Computed values

Within PBEsol, Al₃Rh₂Ru in P3̄m1 (remark: without LO-TO splitting) is found to have a highest phonon wavenumber at q = 0 (without LO–TO splitting) of 335 cm^-1.